First-principles data

According to r2SCAN, Ge1 In1 Pd2 Sr1 [P4/nmm] has a G of 25.2 GPa, a Young's modulus of elasticity of 68.8 GPa, a Poisson coefficient of 0.37, a mass per unit volume of 7.61 g/cm³, an inverse volume compressibility of 84.1 GPa and a universal anisotropy index A^U of 0.69.
According to r2SCAN, Ca2 O1 Sn1 Sr1 [P4/mmm] has a G of 46.1 GPa, a Young's modulus of elasticity of 109 GPa, a Poisson coefficient of 0.18, a mass per unit volume of 4.18 g/cm³, an inverse volume compressibility of 56.0 GPa and a universal anisotropy index A^U of 0.18.
According to r2SCAN+U, O12 P4 V1 [P2_1] has a G of 24.0 GPa, a Young's modulus of elasticity of 56.6 GPa, a Poisson coefficient of 0.18, a mass per unit volume of 2.47 g/cm³, an inverse volume compressibility of 24.2 GPa and a universal anisotropy index A^U of 1.6.
According to r2SCAN, Be1 Hg1 S2 [Cm] has a G of 33.2 GPa, a Young's modulus of elasticity of 86.6 GPa, a Poisson coefficient of 0.31, a mass per unit volume of 5.88 g/cm³, an inverse volume compressibility of 73.3 GPa and a universal anisotropy index A^U of 0.63.
At the r2SCAN level, Ag4 Au1 La1 [F-43m] shows a G of 22.9 GPa, a Young's modulus of elasticity of 63.5 GPa, a Poisson coefficient of 0.39, a mass per unit volume of 10.5 g/cm³, an inverse volume compressibility of 93.4 GPa and a universal anisotropy index A^U of 0.00.
At the r2SCAN level, Ca1 Ge2 Mg1 Pt2 [P-3m1] shows a G of 38.3 GPa, a Young's modulus of elasticity of 101 GPa, a Poisson coefficient of 0.32, a mass per unit volume of 8.82 g/cm³, an inverse volume compressibility of 85.0 GPa and a universal anisotropy index A^U of 1.0.
According to r2SCAN, Cr3 Mg2 S8 Sc1 [R-3m] has a G of 32.6 GPa, a Young's modulus of elasticity of 86.5 GPa, a Poisson coefficient of 0.33, a mass per unit volume of 3.07 g/cm³, an inverse volume compressibility of 83.3 GPa and a universal anisotropy index A^U of 0.76.
At the r2SCAN level, Ta2VCr3 [R-3m] shows a G of 99.3 GPa, a Young's modulus of elasticity of 263 GPa, a Poisson coefficient of 0.32, a mass per unit volume of 11.3 g/cm³, an inverse volume compressibility of 248 GPa and a universal anisotropy index A^U of 0.04.
According to r2SCAN, Zr5SnGe2 [I4/mcm] has a G of 70.5 GPa, a Young's modulus of elasticity of 177 GPa, a Poisson coefficient of 0.26, a mass per unit volume of 7.20 g/cm³, an inverse volume compressibility of 121 GPa and a universal anisotropy index A^U of 0.13.
At the r2SCAN+rVV10 level, PH4I [P4/nmm] shows a G of 9.6 GPa, a Young's modulus of elasticity of 24.3 GPa, a Poisson coefficient of 0.26, a mass per unit volume of 2.98 g/cm³, an inverse volume compressibility of 16.9 GPa and a universal anisotropy index A^U of 0.91. In experiments on it, the density is 2.86 g/cm³ (298 K).
At the r2SCAN level, Cu4 Zn1 Zr5 [P4/mmm] shows a G of 38.3 GPa, a Young's modulus of elasticity of 104 GPa, a Poisson coefficient of 0.36, a mass per unit volume of 7.34 g/cm³, an inverse volume compressibility of 120 GPa and a universal anisotropy index A^U of 0.46.
According to r2SCAN, YPt2In3 [P6/mmm] has a G of 43.6 GPa, a Young's modulus of elasticity of 116 GPa, a Poisson coefficient of 0.33, a mass per unit volume of 10.7 g/cm³, an inverse volume compressibility of 108 GPa and a universal anisotropy index A^U of 0.36.
According to r2SCAN, neodymium hydroxychloride [P2_1/m] has a G of 30.7 GPa, a Young's modulus of elasticity of 78.6 GPa, a Poisson coefficient of 0.28, a mass per unit volume of 4.65 g/cm³, an inverse volume compressibility of 57.2 GPa and a universal anisotropy index A^U of 1.3.
According to r2SCAN, Mg5Ga2Bi [I4/mcm] has a G of 8.9 GPa, a Young's modulus of elasticity of 24.3 GPa, a Poisson coefficient of 0.37, a mass per unit volume of 4.36 g/cm³, an inverse volume compressibility of 29.8 GPa and a universal anisotropy index A^U of 1.6.
At the r2SCAN level, In1 Pd2 Tb2 [P4/mbm] shows a G of 35.2 GPa, a Young's modulus of elasticity of 93.8 GPa, a Poisson coefficient of 0.33, a mass per unit volume of 9.76 g/cm³, an inverse volume compressibility of 93.1 GPa and a universal anisotropy index A^U of 0.34.
At the r2SCAN level, Sc3 Se1 Si1 [P2_1/m] shows a G of 42.0 GPa, a Young's modulus of elasticity of 105 GPa, a Poisson coefficient of 0.25, a mass per unit volume of 3.66 g/cm³, an inverse volume compressibility of 70.7 GPa and a universal anisotropy index A^U of 0.85.